## MgSiO3 (R32)
GGA-PBE results
total (electronic + ionic) dielectric constant: 11.2
observed: MgSiO3 (phase not stated): static permittivity = 6 (ceramic, at 1 MHz)